Simulation summary

With LDA, we obtain for Ni_Al in cubic AlMo₂Ti in F-43m (on 1 of 16 sublattice sites) a density of states within about 0.4 eV of the Fermi level of 0.845 states/eV per atom.
With r²SCAN, we obtain for Ti2Mo2C3 in P-1 a density of states within about 0.4 eV of the Fermi level of 0.439 states/eV per atom.
With HSE12, we obtain for Rh substituting for Co (site 2 of 3) in Co3Pd5Ni2 in P3m1 (16.7% Rh) a density of states within about 0.4 eV of the Fermi level of 0.380 states/eV per atom, a spin polarisation near the Fermi level of -41.08 %, a net spin moment of the cell of 17.45 μB and a largest spin moment on one atom of 2.352 μB.
Calculations on a neutral Pd-on-Ga antisite in Pd3Cu3Ga2 in Pmmm (32-atom cell) with PBEsol yield a density of states within about 0.4 eV of the Fermi level of 0.277 states/eV per atom.
With r²SCAN, we obtain for neutral V_Pt (site 2 of 5) in tetragonal PdPt₁₄Mn in P4/mmm (cell size N_atoms = 32) a density of states within about 0.4 eV of the Fermi level of 1.168 states/eV per atom, a spin polarisation near the Fermi level of -0.26 % and a largest spin moment on one atom of 4.257 μB.
With HSE12s, we obtain for neutral Baᵢ in tetragonal Sn₂TaBa₃O₉ in P4/mmm (cell size N_atoms = 30) a density of states within about 0.4 eV of the Fermi level of 0.158 states/eV per atom.
Calculations on Mn_Sn in monoclinic SnSc₃O in C2/m (on 1 of 6 sublattice sites) with r²SCAN yield a density of states within about 0.4 eV of the Fermi level of 0.720 states/eV per atom, a spin polarisation near the Fermi level of 5.11 %, a net spin moment of the cell of 1.175 μB and a largest spin moment on one atom of 3.652 μB.
Calculations on Pb_Sn (next to 3 Ge and 1 Sn) in monoclinic Sn₂Ge₃ in Cm (on 1 of 12 sublattice sites) with r2SCAN+rVV10 yield a density of states within about 0.4 eV of the Fermi level of 0.075 states/eV per atom.
Calculations on neutral V_Ca in hexagonal GaRh₃CaGe in P-6m2 (cell size N_atoms = 36) with BLYP yield a density of states within about 0.4 eV of the Fermi level of 0.511 states/eV per atom.
Calculations on Re_Mo in monoclinic Al₅Mo in C2/c (on 1 of 6 sublattice sites) with HSEsol yield a density of states within about 0.4 eV of the Fermi level of 0.244 states/eV per atom.
With HSE12s, we obtain for neutral V_Rh in trigonal Al₃RhRu₂ in P-3m1 (cell size N_atoms = 36) a density of states within about 0.4 eV of the Fermi level of 0.278 states/eV per atom.
With r²SCAN, we obtain for neutral v_Te (next to 3 Cr and 1 In) in rhombohedral VCr₃InTe₈ in R3m (cell size N_atoms = 26) a density of states within about 0.4 eV of the Fermi level of 0.378 states/eV per atom, a spin polarisation near the Fermi level of 70.51 %, a net spin moment of the cell of 20.07 μB and a largest spin moment on one atom of 3.405 μB.
With r2SCAN+SOC, we obtain for neutral Cᵢ in triclinic TiNb₂Ta₃C₆ in P1 (cell size N_atoms = 24) a density of states within about 0.4 eV of the Fermi level of 0.303 states/eV per atom.
With AM05, we obtain for neutral V_Ga in rhombohedral AlGaIrCa in R3m (cell size N_atoms = 52) a density of states within about 0.4 eV of the Fermi level of 0.438 states/eV per atom.
With r²SCAN, we obtain for Ti substituting for Sc in ScNi2 in Fd-3m (1 in 8) a density of states within about 0.4 eV of the Fermi level of 0.804 states/eV per atom.
With r²SCAN, we obtain for orthorhombic Ag₄CoFeSc₆ in Amm2 a density of states within about 0.4 eV of the Fermi level of 0.715 states/eV per atom and an energy of mixing from Sc3CoAg2 and Sc3FeAg2 in the Cmmm structure of 0.784 meV/atom.
With HSE06, we obtain for La_Sr in rhombohedral PtSrBa₃ in R-3m (on 1 of 7 sublattice sites) a density of states within about 0.4 eV of the Fermi level of 0.673 states/eV per atom.
With HSE06, we obtain for Sc_Zr in tetragonal AgPdZr in P4/nmm (on 1 of 8 sublattice sites) a density of states within about 0.4 eV of the Fermi level of 0.543 states/eV per atom.
Calculations on rhombohedral GaMn₃Hf₂ in R-3m with HSE12s yield a density of states within about 0.4 eV of the Fermi level of 0.523 states/eV per atom.
With r²SCAN, we obtain for Cl substituting for O (site 1 of 4) in Ba4Ru3O10 in Cmce (1 in 20) a density of states within about 0.4 eV of the Fermi level of 0.340 states/eV per atom, a spin polarisation near the Fermi level of -46.32 %, a net spin moment of the cell of 7 μB and a largest spin moment on one atom of 1.073 μB.
With r²SCAN, we obtain for Nb_Ta (site 2 of 3) in monoclinic Ta₃Li₂N₅ in C2/m (Nb doping level: 16.7%) a density of states within about 0.4 eV of the Fermi level of 0.148 states/eV per atom.
Calculations on neutral Teᵢ in trigonal AgPt₂Te₃ in P-3m1 (cell size N_atoms = 36) with HSE06 (remark: doubtful: a label or description may not fit the structure that was computed) yield a density of states within about 0.4 eV of the Fermi level of 0.209 states/eV per atom.
With PBEsol, we obtain for Ni_Au in tetragonal ZnAu₂Pt in P4/mmm (on 1 of 16 sublattice sites) a density of states within about 0.4 eV of the Fermi level of 0.259 states/eV per atom.
With r2SCAN+D4, we obtain for infinite-layer CuCaO₂ a density of states within about 0.4 eV of the Fermi level of 0.173 states/eV per atom.
With r²SCAN, we obtain for monoclinic GaAl₂₃Hf₉Sc₃ in Cm a density of states within about 0.4 eV of the Fermi level of 0.331 states/eV per atom.
Calculations on triclinic Ni₂Co₃Fe in P-1 with r²SCAN yield a density of states within about 0.4 eV of the Fermi level of 0.810 states/eV per atom, a spin polarisation near the Fermi level of -66.65 % and a largest spin moment on one atom of 3.036 μB.
Calculations on neutral S_Se in rhombohedral PtY₈Se₃S₄ in R-3m (cell size N_atoms = 32) with PBEsol yield a density of states within about 0.4 eV of the Fermi level of 0.462 states/eV per atom.
Calculations on Bi_As (9-fold site) in hexagonal Co₆HfAs₄ in P-6m2 (on 1 of 12 sublattice sites) with MVS yield a density of states within about 0.4 eV of the Fermi level of 0.655 states/eV per atom, a spin polarisation near the Fermi level of -22.67 %, a net spin moment of the cell of 7.947 μB and a largest spin moment on one atom of 0.759 μB.
With PBEsol, we obtain for W_V (site 1 of 2) in rhombohedral V₂NbTaO₆ in R3 (on 1 of 8 sublattice sites) a density of states within about 0.4 eV of the Fermi level of 0.445 states/eV per atom, a spin polarisation near the Fermi level of -3.50 %, a net spin moment of the cell of 12.19 μB and a largest spin moment on one atom of 1.470 μB.
With PBEsol, we obtain for trigonal ZrHf₂C₃ in P-3m1 a density of states within about 0.4 eV of the Fermi level of 0.151 states/eV per atom.
Calculations on neutral V_N (site 2 of 3) in tetragonal Ti₅HfC₃N₃ in P4mm (cell size N_atoms = 48) with HSE06 yield a density of states within about 0.4 eV of the Fermi level of 0.245 states/eV per atom.
Calculations on MgAgSb in I-4c2 with HSE06 yield a density of states within about 0.4 eV of the Fermi level of 0.052 states/eV per atom.